Simulation summary

Ni7Zn3 in C2/m, No. 12, spins ferromagnetic by MS1 => calculated energy gap 0.00 eV